First-principles data

Crystal & System & Functional & Remark & Result \\
\hline
self-supporting (110)-cut sheet of orthorhombic HfO$_{2}$ (polar space group Pmn2_1, No. 31) made up of 8 layers of cations & indexed with a = 3.4 Å, b = 5.1 Å, c = 3.8 Å, no adsorbates & r²SCAN+rVV10 & the same calculation in HSE06 missed its lab check; the k-mesh can miss a band edge & ionisation energy from the bulk band edge (mean of both faces) 7.18 eV \\
gaseous SiH(SH) & name: hydrido(sulfanyl)silicon & ωB97M-V//ωB97X-D3(BJ) & - & multiplicity of the most stable spin state 1 \\
H-terminated AlN(0001) & reaction Mg(C5H5)2(g) + H* → MgC5H5* + C5H6(g) (exchange with a surface group; the molecule's C atom bonds to the surface group's H atom, and the rest of the molecule stays on the surface) at a surface Al atom, 0.75 ML H coverage, 1.00 nm² surface cell & transition-state theory on rev-vdW-DF2//r²SCAN+rVV10 & not checked against measurements; the products lie above the transition state & lg(k/s⁻¹), intermediate → TS, at 1100 °C 5.8; lg(k/s⁻¹), intermediate → TS, at 1350 °C 7.0; lg(k/s⁻¹), intermediate → TS, at 1600 °C 7.8 \\
gaseous GeCl4(PMe3) & name: tetrachloro(trimethylphosphine)germanium & binary-encounter-Bethe (BEB) theory on Hartree-Fock orbitals with an ωB97M-V threshold & not checked against measurements & total ionization cross section at an incident electron energy of 70 eV 26.6 Å²; total ionization cross section at an incident electron energy of 100 eV 25.6 Å²; total ionization cross section at an incident electron energy of 200 eV 19.8 Å²; total ionization cross section at an incident electron energy of 500 eV 11.4 Å²; total ionization cross section at an incident electron energy of 1000 eV 6.82 Å² \\
XeF2 adsorbed on bare Cu(111) & coverage 1.14 per nm², reacted: split into Xe (unbound) and 2 × F (on Cu), 2 Xe-F bonds opened & r²SCAN+rVV10 & - & length of the shortest adsorbate-to-surface F-Cu bond 2.04 angstrom \\
Si$_{0.5}$Ge$_{0.5}$(100)-(2×1):H surface (one H per dimer atom) & reaction Si-H* + ZrCl4 → Si-ZrCl3* + HCl (ligand exchange on a hydrogen-ended surface), 1.22 nm² simulation cell & transition-state theory on r²SCAN+rVV10 & not checked against measurements; one random arrangement of the alloy; the products lie above the transition state & log10(k/s⁻¹) from the adsorbed state at 300 °C -0.7; log10(k/s⁻¹) from the adsorbed state at 400 °C 1.4 \\
gas-phase dissociative attachment (e + Rh(OH)$_{3}$ → OH + Rh(OH)$_{2}$⁻) & - & ωB97M-V//ωB97X-D3(BJ) & not checked against measurements & thermodynamic threshold (T = 0 K) 0.60 eV \\
the reaction Si2* → 2 Si* on Ni-terminated δ-Ni2Si(100) (axes b < a < c) & - & harmonic transition-state theory on RPBE//rev-vdW-DF2 & the saddle has no imaginary mode on a rigid slab & log10 of the forward rate constant in s⁻¹ at 200 °C 8.2; log10 of the forward rate constant in s⁻¹ at 300 °C 9.0; log10 of the forward rate constant in s⁻¹ at 400 °C 9.6 \\
gas-phase reaction WO2F2 → WOF2 + O & - & a collision-limit estimate on r²SCAN-D4//PBE0-D3(BJ) with Lindemann falloff & not checked against measurements; the products need a change of spin & log10 of an upper bound on the rate constant in s⁻¹ at 300 °C, in 100 Pa of N$_{2}$ -47.1 \\
interstitial O in a-InGaZnO$_{4}$ at a reduced density of 4.75 g/cm³ & at a site where it rests at charge 0 as a peroxide ion, with O bonded to Zn at 2.01 Å, In at 2.25 Å, and O bonded to Ga at 1.90 Å, In at 2.27 Å, Fermi level at the conduction band minimum, against ½O2 & HSE06 & a learned potential made the glass; not checked against measurements, and a related check on crystals missed; a single hole may be bound too weakly; one site in one model; includes a lasting rearrangement of the glass; a lower form of another sort isn't counted & formation energy of the defect in the -1 charge state 0.10 eV \\
Pt_5 on clean GaN(10$\bar{1}$0) & without surface reaction & rev-vdW-DF2 & the same calculation in r2SCAN+rVV10 missed its lab check; a larger cell may hold a lower, longer shape & energy of the heaped or upright form less the flat-lying form 0.16 eV \\
gas-phase reaction SiH2Et2 → SiHEt2 + H & - & a collision-limit estimate on ωB97M(2)//PBE0-D3(BJ) & not checked against measurements & log10(k∞,max/s⁻¹) at 200 °C -26.2; log10(k∞,max/s⁻¹) at 300 °C -18.6; log10(k∞,max/s⁻¹) at 400 °C -13.3 \\
AlH2(N(CH3)3) adsorbed on Al-terminated θ-CuAl2(001) & - & rev-vdW-DF2 & - & d(Al_ads–Cu_surf), shortest 2.58 angstrom; shortest bond between an Al atom of the adsorbate and an Al atom of the surface 2.69 angstrom; d(H_ads–Al_surf), shortest 1.76 angstrom; Al–N bond length in the adsorbate 2.12 angstrom; C–N bond length in the adsorbate 1.48 angstrom; max. Al-H bond length (adsorbate) 1.80 angstrom \\
gas-phase reaction SnCl3 → SnCl2 + Cl & - & ωB97M-V//PBE0-D3(BJ) & - & bond dissociation enthalpy (BDE) at 298 K 183.2 kJ mol⁻¹; Gibbs free energy of reaction at 298 K and 1 bar 147 kJ mol⁻¹; Gibbs free energy of reaction at 500 K and 1 bar 121 kJ mol⁻¹; Gibbs free energy of reaction at 700 K and 1 bar 95 kJ mol⁻¹ \\
Rh(EtCp)(cod) adsorbed on Rh(111) & cod: 1,5-cyclooctadiene & r²SCAN+rVV10//rev-vdW-DF2 & the same calculation in rev-vdW-DF2 missed its lab check; the slab's lower magnetic state isn't used & energy of adsorption (negative = exothermic) -1.96 eV; reaction energy of formation from solid rhodium, gaseous CH$_{4}$ and gaseous H$_{2}$ 14.90 eV \\
Pca2_1 Hf$_{0.5}$Zr$_{0.5}$O$_{2}$:(La,Ce) with 6.25% La and 3.12% Ce on the cation sublattice and 1.56% charge-compensating V_O on the O sublattice & no applied stress, random alloy modelled by one Zr$_{15}$Hf$_{14}$La$_{2}$CeO$_{63}$ SQS, single-domain, axis convention: 1 the longest axis, 3 parallel to P on the fluorite-referenced branch & HSE06 & not checked against measurements & piezoelectric stress coefficient e$_{33}$ -1.33 C m⁻²; piezoelectric stress coefficient e$_{31}$ -1.68 C m⁻²; piezoelectric stress coefficient e$_{32}$ -1.46 C m⁻²; piezoelectric stress coefficient e$_{15}$ -0.31 C m⁻²; piezoelectric stress coefficient e$_{24}$ 0.55 C m⁻² \\